compound; case; method; lowest Wiberg index between cerium and a hydroxo ligand; WBI_max(Ce–OH); smallest Ce–O(water) Wiberg bond index (WBI); maximum Ce–OH₂ Wiberg bond index
aqueous [Ce(OH)3(H2O)4]⁺; pentagonal bipyramidal, singlet; ωB97M-V/SMD//B3LYP-D4 with no outer waters; 1.05; 1.10; 0.29; 0.31